DFT results

formula & space group & case & theory & remark & result \\
\hline
detachment of acac from SiH in SiHOC(CH$_3$)(CHC(CH$_3$)(O))* on Ir(111), with both fragments remaining adsorbed & - & acac: acetylacetonate & optB88-vdW//rev-vdW-DF2 & not checked against measurements & energy change of the surface reaction, each species adsorbed on its own 0.33 eV \\
the reaction SiH3CH3* → SiH2CH3* + H* on Si-terminated C54-TiSi2(111) & - & - & harmonic transition-state theory on rev-vdW-DF2 & this method missed its lab check on barriers; only an estimate, as no saddle converged & base-10 logarithm of the forward reaction rate constant in s⁻¹ at 200 °C 11.9; base-10 logarithm of the forward reaction rate constant in s⁻¹ at 300 °C 11.9; base-10 logarithm of the forward reaction rate constant in s⁻¹ at 400 °C 11.9; lg(k$_{rev}$/s⁻¹) at 300 °C, site-normalised, unit coverages 9.2; log10 of the reactive sticking coefficient at 300 °C -0.5 \\
InGaZnO$_4$ & P2/m & V$_{\mathrm{In}}$ center, Ga and Zn ordered in rows, charge -2, spin 1/2, on the In site with 6 O at a mean 2.19 Å, about Cs symmetry, nucleus: Ga with 5 O at 1.87 to 2.17 Å, 4.8 Å from the atom with the most spin, mean of 2 alike & PBEsol on HSE06 geometries & - & ⁶⁹Ga quadrupolar coupling constant C$_Q$ 7.32 MHz; net spin within the atom's Voronoi cell 0.000 electrons \\
pristine tungsten (110) substrate & - & O atom (in C2H4O; bonded to H and C, and to W of the surface) of reacted acetic acid (split into C2H4O (on W) and O (on W)), coverage 0.88 per nm² & RPBE ΔSCF on r2SCAN+rVV10 geometries & its lab check passed, but had no case like this; other products may be lower & O 1s core-level binding energy (CLBE, Fermi-level reference, aligned to one measured peak) 532.85 eV \\
non-crystalline SiO$_2$ with 4.1 surface OH groups per square nanometer & - & full inhibitor layer of butyltrihydroxysilane (bound by Si(nBu)(OH)3 + H* → SiC4H11O2* + H2O), 1.45 nm² cell, 2.8 molecules per nm² & HSE06-D3(BJ)//r2SCAN+rVV10 & r2SCAN+rVV10 missed its lab check on layers' densities and losses; one patch of a glass that a learned potential made; the slab has a lower form & mean reaction energy per molecule -0.91 eV; reaction energy for reinstating the most weakly bound molecule in the layer -1.01 eV \\
amorphous 1:1:4 indium-gallium-zinc oxide & - & Zn atom (neighbours O at 1.94, 1.96 and 1.98 Å; H at 1.79 Å; nearest metal Zn at 2.81 Å; 1.79 Å from the defect) at interstitial H (charge 0; as H on metal; nearest metals Zn at 1.8 Å, Zn at 1.8 Å, Ga at 3.1 Å, In at 3.1 Å and Zn at 3.2 Å) & LAK on r2SCAN geometries & a learned potential made the glass; the structure isn't a minimum in HSE06; the isotropic part lacks core polarization; this form is never the stable one in HSE06 & zinc-67 isotropic hyperfine constant -33.6 MHz; ⁶⁷Zn hyperfine coupling A$_{xx}$ (smallest-magnitude principal value) -22.4 MHz; principal ⁶⁷Zn hyperfine coupling constant of intermediate magnitude -34.0 MHz; ⁶⁷Zn hyperfine principal value (largest in magnitude) -44.3 MHz \\
Ge_Mo defect in a free-standing 2H-MoTe$_2$ monolayer & - & - & r2SCAN+rVV10+SOC & such values missed their lab check & donor level (+1/0) above E$_v$ -0.11 eV; donor level (+1/0) below E$_c$ 1.15 eV; (+1/0) charge transition level relative to the vacuum level -5.06 eV; acceptor level (0/−1) above E$_v$ 0.58 eV; acceptor level (0/−1) below E$_c$ 0.46 eV; (0/-1) charge transition level relative to the vacuum level -4.36 eV \\
a-SiO$_2$/a-InGaZnO$_4$ interface with a nearby oxygen vacancy & - & 0.7 Å into the amorphous InGaZnO4 from interface 2, at a site bonded to 1 In + 1 Si + 1 Zn & HSE06 hybrid DFT & one site in one model; a lower structure may be missing; this method missed its lab check & effective correlation energy U for defect charge q = +1 -0.50 eV \\